Compound  Symmetry  Theory  Formation energy [eV per atom]
CaSn4Te5  I4/m  r2SCAN+rVV10  -0.59
Fe2CoP6  P2/m  r²SCAN  -0.45
Cu2Ge  Pnma  r²SCAN  0.12
TlBa2Sr2V3O12  I4_1/acd  r²SCAN  -2.89
Ba2Pb5Te2  P4/nmm  r2SCAN+rVV10  -0.86
KZnH2F  Pnma  r²SCAN  -1.04
BaSrCu4O8  Cmmm  HSE06  -1.23
ScMgRuAu  F-43m  PBEsol  -0.45